Calculated properties

* β-Si3N4(0001) with 6.0 NH2/nm² and 6.0 NH/nm², band of the rock of NH2 bonded to Si (mixed with the Si-N stretch of NH2 bonded to Si; motion of the slab's own bonds; the higher in wavenumber of 2 such; 5 modes per cell) at the reacting site before the step N-MoF5* + NH3 → N-MoF4(NH2)* + HF (earlier: MoF6 binds at N-H and loses F as HF; one surface proton had also moved), supercell cross-section 1.5 nm²: r2SCAN+rVV10 (remark: not checked against measurements) absolute IR intensity A per cell (E-field perpendicular to the surface) 39 km/mol
* hydroxylated monoclinic ZrO2(001), with 7.5 bridging OH per nm², band of the O-H stretch of hydrogen-bonded OH bonded to two Zr (one mode per cell) at the reacting site after the step O-H* + HfCl4 → O-HfCl3* + HCl, 1.1 nm² cell: PBEsol (remark: not checked against measurements; the product may have lower forms) absolute IR intensity A per cell (E-field perpendicular to the surface) 1.5 km/mol
* uncovered (0001) face of ruthenium, Ti atom (bonded to 4 F, and to Ru of the surface) of intact adsorbed TiF4, θ = 0.99 nm⁻²: r2SCAN+rVV10 shortest Ti–F bond length 1.76 angstrom, maximum Ti–F bond length 1.93 angstrom, titanium–ruthenium bond distance to the surface 2.47 angstrom, height above the topmost non-hydrogen atom of the adsorbate-free surface 2.2 angstrom
* elementary step SiH2I2* → SiHI2* + H* on CoSi2(111) (Si termination) with N,N'-diisopropylacetamidinate pre-adsorbed at 1.3 per nm², 1.49 nm² cell, iPr-amd: N,N'-diisopropylacetamidinate: optB88-vdW//rev-vdW-DF2 (remark: the same calculation in rev-vdW-DF2 missed its lab check on clean surfaces' barriers; the barrier may be too low, as DFT didn't follow the whole path) activation energy from the adsorbed reactant 0.64 eV, activation energy of the reverse reaction from the separately adsorbed products 1.46 eV, apparent activation energy relative to the gas-phase reactant -0.05 eV
* Si(100)-(2×1), with one OH and one H on each dimer, and every OH on the same side of the row, surface Si atom (bonded to O and 2 Si, and to Cl of the adsorbate; 1.5 Å below the adsorbate-free surface's top heavy atom) beside reacted SnCl4 (split into Cl3Sn (on Si) and Cl (on Si)), coverage 0.85 per nm²: HSE06 ΔSCF on r2SCAN+rVV10 geometries (remark: its lab check passed, but had no case like this; the surface is metastable, as it has a lower form; other products may be lower) binding energy Eb of the silicon 2p3/2 level with respect to the vacuum level of the surface without adsorbates (calibrated to one measured line) 105.46 eV, ΔEB(Si 2p3/2) relative to the substrate line 1.78 eV
* zinc sulfide (ZnS) (#216), interstitial copper at an intrinsic stacking fault on the (111) plane, net charge +1 e: r2SCAN QTAIM charge of Cu at the energetically most favorable site in the fault 0.43 e, nearest-neighbour distance of Cu at the lowest-energy site in the fault 2.248 angstrom, Bader charge on Cu in the bulk-like region far from the fault 0.48 e, distance between Cu and its closest neighboring atom, far from the fault 2.353 angstrom
* uncovered (111) face of platinum, surface Pt atom (bonded to H and 9 Pt; level with the adsorbate-free surface's top heavy atom; one of 3 alike) beside the adsorbed product of the step Pt(MeCp)Me3 → C9H15Pt* + H* (Pt(MeCp)Me3 dissociates at a C-H bond of the ring's methyl), θ = 0.94 nm⁻²: PBEsol ΔSCF on r2SCAN+rVV10 geometries (remark: its lab check passed, but had no case like this; the program warned about the relaxation's electronic state; the product may have lower forms) Pt 4f7/2 binding energy (referenced to the Fermi level, calibrated to one measured line) 70.86 eV, ΔEB(Pt 4f7/2) relative to the substrate line -0.20 eV
* Rh-Al compound RhAl (#221), I at a vacancy trap on the Al sublattice, I neighbouring 8 Rh and 6 Al, vacancy creation included, I from HI precursor giving off H2, Al removed to its elemental phase: r2SCAN (remark: not checked against measurements) E_sol (no ZPE) 7.25 eV, heat of solution with zero-point correction 7.27 eV
* amorphous indium gallium zinc oxide with an atomic ratio of In:Ga:Zn = 2:3:1, O atom (of a hydroxyl; neighbours Ga at 1.85 Å (which has 4 O), In at 2.21 Å (6 O); H at 1.000 Å; 1.0 Å from the defect) at interstitial H (charge +1; as a hydroxyl; nearest metals Ga at 2.4 Å, In at 2.6 Å, In at 2.9 Å, Zn at 3.0 Å and Ga at 3.1 Å), 1 eV smearing, energy calibration from the experimental ZnO peak position: r2SCAN with half a core hole (remark: such values missed their lab check; a learned potential made the glass; includes a lasting rearrangement of the glass) rising-edge energy at 0.25 Mb in the O K-edge absorption spectrum 533.64 eV, O K-edge absorption centroid position in the 528–548 eV window 540.39 eV, O K-edge XAS peak position (1st of 2 peaks) 536.1 eV, energy of the 2nd of 2 maxima in the oxygen K-edge X-ray absorption spectrum 540.4 eV
* amorphous gallium-zinc oxide (1:2 Ga:Zn), Ga atom (bonded to 4 O; 3.89 Å from the defect) at interstitial H (charge -1; as H on metal; nearest metals Ga at 1.6 Å, Zn at 2.9 Å, Zn at 3.1 Å, Ga at 3.2 Å and Zn at 3.4 Å): r2SCAN (remark: not checked against measurements; a learned potential made the glass; usually not the lowest form at this charge; without the cell's charged background, about 0.2 eV higher per unit of positive charge; with the core hole its sign may differ) initial-state Ga 1s core-level binding energy shift relative to the Ga average in the defect-free film 0.48 eV, initial-state Ga 1s core-level shift (CLS) from the same atom's binding energy in the pristine structure 0.01 eV
* amorphous In-Ga-Zn oxide (In:Ga:Zn = 10:1:1), O atom (bonded to 3 In at 2.02 to 2.16 Å), defect-free, quenched sample 7: r2SCAN with semicore states (remark: such values missed their lab check; a learned potential made the glass; the sign means little, as η is near 1) ¹⁷O quadrupolar coupling constant C_Q 5.08 MHz
* molybdenum nitride (MoN) (#62), B at a vacancy trap on the N sublattice: PBEsol on rescaled r2SCAN geometries (remark: not checked against measurements) log10 of the vacancy concentration per host atom required to trap 50% of the B at 100 °C -59.8, log10 of the vacancy concentration per host atom required to trap 50% of the B at 400 °C -33.2, log10 of the vacancy concentration per host atom required to trap 50% of the B at 800 °C -20.8
* gaseous Pt(NH2)(acac), name: (acetylacetonato)(amido)platinum: B2GP-PLYP-D3(BJ)//ωB97X-D3(BJ) (remark: not checked against measurements; spin-contaminated) IE_v 7.99 eV
* hydroxylated hexagonal La2O3(0001), with 10.0 OH per nm², band of the antisymmetric La-O stretch of O bonded to Hf and three La (one mode per cell) at the reacting site after the step O-HfCl3* + H2O → O-HfCl2(OH)* + HCl (earlier: HfCl4 binds at O-H and loses Cl as HCl), 1.2 nm² cell: r2SCAN+rVV10 (remark: one of several forms of this termination; the product may have lower forms) average interatomic distance in the bonds that stretch 2.474 angstrom, longitudinal interatomic force constant (Cartesian IFC) of the bond 1.3 eV/Å²
* F on O's site in amorphous In-Ga-Zn oxide (In:Ga:Zn = 5:1:6), mean over sites: r2SCAN + transition-state theory (remark: a learned potential made the glass; not checked against measurements; a lower hop is often missed; one hop doesn't show how mobile it is) log₁₀(k/s⁻¹) for the lowest-barrier F hop to another site, q = +1, 100 °C -10.2, log₁₀(k/s⁻¹) for the lowest-barrier F hop to another site, q = +1, 250 °C -3.6, log₁₀(k/s⁻¹) for the lowest-barrier F hop to another site, q = +1, 400 °C 0.0
* Al4Sb3As (P-43m), P on Al's site, an ordered alloy: HSE06 (remark: spin-orbit coupling matters here, and is left out) E(+/0) - E_VBM 0.64 eV, E_CBM - E(+/0) 0.78 eV
* amorphous indium-gallium oxide (2:1 In:Ga), O atom (neighbours Ga at 1.82 Å (which has 4 O), In at 2.04 Å (5 O), In at 2.19 Å (6 O)), defect-free, melt-quenched sample 4: r2SCAN ΔSCF (remark: not checked against measurements; a learned potential made the glass) oxygen 1s core-level binding energy minus its mean value in the film without defects -0.37 eV
* single quintuple layer of In2S2Se in the α-In2Se3 type with S-In-Se-In-S atomic sheets from the bottom, in a form that is polar, but stacked as AbBaC, on its own relaxed lattice: r2SCAN+rVV10 (remark: not checked against measurements) energy relative to the polar phase 3.16 meV per 5-atom cell
* added K atom in a-Ru46W28N26, initial guess: largest voids, structure relaxed, mean across sites: r2SCAN (remark: this method missed its lab check; a learned potential made the glass; single hops understate the barrier to diffusion) lowest single-hop migration barrier 3.32 eV, solution energy at the saddle point of the lowest-barrier hop, relative to bulk K 4.52 eV
* hydroxyl-covered monoclinic HfO2(-111) with OH densities of 2.3 nm⁻² (terminal) and 2.3 nm⁻² (bridging), Al atom (in C3H8AlO2; bonded to 2 O, and to 2 O of the surface) of the adsorbed product of the step O-AlMe(OiPr)* + H2O → O-Al(OH)(OiPr)* + CH4 (earlier: AlMe2(OiPr) monomer binds at O-H and loses Me as CH4), θ = 0.76 nm⁻²: r2SCAN+rVV10 (remark: the product may have lower forms) shortest Al–O bond length 1.70 angstrom, maximum Al–O bond length 1.79 angstrom, minimum adsorbate–substrate bond length d(Al–O) 1.73 angstrom, max. Al-O bond length (adsorbate-substrate) 1.81 angstrom, height above the topmost non-hydrogen atom of the adsorbate-free surface 0.7 angstrom
* gaseous Ru(CO)(CNMe), name: carbonyl(methyl isocyanide)ruthenium: binary-encounter-Bethe (BEB) theory on G0W0 levels//ωB97X-D3(BJ) (remark: not checked against measurements; a ground state's spin is unsure) total cross section for ionization by electron impact at 50 eV 17.8 Å², total cross section for ionization by electron impact at 70 eV 18.6 Å², total cross section for ionization by electron impact at 100 eV 18.2 Å², total cross section for ionization by electron impact at 200 eV 14.6 Å², total cross section for ionization by electron impact at 500 eV 8.70 Å², total cross section for ionization by electron impact at 1000 eV 5.30 Å²
* gas-phase dissociative ionization e⁻ + Sn(OEt)4 → Sn(OEt)3 + OEt⁺ (rearranged) + 2 e⁻: r2SCAN-D4//ωB97X-D3(BJ) (remark: not checked against measurements) minimum energy thermochemically required for the reaction at 0 K 9.30 eV
* chlorine interstitial (Cl_i) in a-In-Ga-Zn-O with In:Ga:Zn = 1:3:2: DD-PBE0 (remark: a learned potential made the glass; not checked against measurements; a lower hop is often missed; one hop doesn't show how mobile it is) σ(Ea) over sites, lowest single hop of Cl, q = -1 0.70 eV
* initially bare W(110), after adding 14.2 O per nm², one impact of a neutral 15 eV Ar atom, incident along the normal, on a line that passes 1.43 Å from O 1.2 Å above the top and 1.75 Å from O 1.2 Å above the top, slab at 0 K, at the moment of the greatest force on the projectile: r2SCAN+rVV10 on r2SCAN geometries (remark: not checked against measurements; one trajectory, not a mean) system potential energy measured from that of the unperturbed target and the free projectile 11.40 eV
* In interstitial near the amorphous HfO2/amorphous In3GaZn2O8 interface, 1.0 Å into the amorphous HfO2 from interface 1, bonded to 4 O at charge +3, bonded to 1 In + 3 O at charge +1: HSE06 (remark: one site in one model; this method missed its lab check) isotropic hyperfine coupling constant A_iso of the 115In nucleus with the most spin density, charge state +2 4915.1 MHz
* anatase TiO2 (I41/amd), Cu on Ti's site, net spin 3 μB at charge 0 and 2 μB at charge -1: r2SCAN (remark: the same atoms are lower as another defect; from an extrapolated curve; such values missed their lab check) E(q = 0, Req of q = -1) − E(q = 0, Req of q = 0) 0.69 eV, mean number of phonons emitted (Huang–Rhys factor) on relaxing in charge state 0 from the charge -1 geometry 16
* InAlP2(P-4m2):C_P 1.56%, 3.4×10²⁰ cm⁻³, ordered alloy, neutral dopants in a periodic supercell, undoped r2SCAN lattice parameters, without SOC: r2SCAN (remark: not checked against measurements) hole Fermi energy Ev − EF of the undoped host at equal hole density in the rigid-band approximation 0.151 eV, density of states at the Fermi energy for a rigid-band model of the pristine host with equal hole density 4.2e+21 per eV per cm³
* a-InGaZnO4, O atom (of those within 4 Å) whose 1s level changes most at an O vacancy (charge +2): r2SCAN with half a core hole (remark: such values missed their lab check; a learned potential made the glass; some sites include a lasting rearrangement of the glass) ΔE_centroid(O K-edge), defect minus pristine at the same atom, mean of 3 sites bonded to 3 In -0.05 eV, O K-edge XAS center-of-mass shift vs. the same atom with no defect (avg. of the 7 sites with 1 O–In and 2 O–Ga bonds) -0.14 eV, mean change in the first moment of the O K-edge absorption spectrum of each atom on introducing the defect, over the 8 O atoms bonded to 1 In, 1 Ga and 1 Zn -0.01 eV
* transition state 2 along the aqueous OH⁻ + N(CH3)4⁺ pathway cleaving Si-N in Si(OH)3-NHSi(OH)3, a cluster representing silicon nitride, 3 further explicit waters, etchant at 1 mol/L, its parts already together, associative path; at this point: H transfer: ωB97M-V/SMD//B3LYP-D4 Wiberg index of the scissile Si–N bond to the leaving group 0.48, IAO charge on the central Si atom 1.83 e, IAO charge on the leaving N -1.08 e
* otherwise clean GaP(001)-2×4 with mixed dimers, reaction C2H5* + H* → C2H6(g) (recombinative desorption) at the two atoms of one dimer (Ga-C2H5 and P-H), 2.36 nm² cell: r2SCAN+rVV10 (remark: its k-points omit Γ, so the gap may be too wide; the surface rearranged as it relaxed) lowest unoccupied orbital energy of the slab on the vacuum scale after the step, once any gaseous product has left -3.42 eV
* uncovered (111) face of copper, surface Cu atom (bonded to 9 Cu, and to As of the adsorbate; 0.1 Å above the adsorbate-free surface's top heavy atom) beside intact adsorbed AsMe3, θ = 1.14 nm⁻²: r2SCAN+rVV10 shortest Cu–Cu bond 2.54 angstrom, max. Cu-Cu bond distance 2.56 angstrom, length of the Cu-As bond to the adsorbed species 2.33 angstrom
* W on Zn's site with added H near the interface of amorphous Al2O3 on amorphous InGaZn4O7, 0.0 Å into the amorphous Al2O3 from interface 1: TASK (remark: one site in one model; shallow levels aren't counted; the passivant doesn't stay bonded at the defect; includes a wider rearrangement of the stack; its depth differs with its charge) stable charge state at the VBM of amorphous InGaZn4O7 5 e, equilibrium defect charge in the n-type limit, EF = EC of amorphous InGaZn4O7 2 e